Calculations on InGa2BAs3P in Cm with LDA (remark: doubtful: it includes the strain energy of another functional's geometry) yield an energy of mixing ΔE_mix (reference states: InGa2BAs4 and InGa2BP4, both in space group Cm) of 9.450 meV/atom.